DFT results

An O atom (bonded to 1 In and 2 Ga; 2.91 Å from the defect) at interstitial H (charge -1; as a hydroxyl; nearest metals Ga at 2.3 Å, Ga at 2.5 Å, In at 2.7 Å, In at 2.9 Å and Ga at 2.9 Å) in non-crystalline InGaZnO4 formed by cooling at 3 kelvin per picosecond was studied in HSE06 on r2SCAN geometries (remark: such values missed their lab check; a learned potential made the glass; it may ionize in a larger cell; metals trap two of the electrons, and in HSE06 such forms are almost never as stable as charge +1; includes a lasting rearrangement of the glass), where its quadrupole coupling C_Q of ¹⁷O equals 6.13 MHz.